We ran r²SCAN+U on CoLaO6Se [P312] and found that its linear pressure coefficient of Eg is 22.3 meV/GPa, its calculated volume deformation potential of the band gap aV is -3.68 eV, its calculated rate of change of the minimum vertical gap with the natural logarithm of volume is -3.65 eV and its bulk modulus (K) is 165 GPa.

When Co7Fe9 [Pm-3m] is calculated with r²SCAN, the shortest Fe–Co bond length is 2.45 Å and the closest Fe–Fe contact distance is 2.46 Å.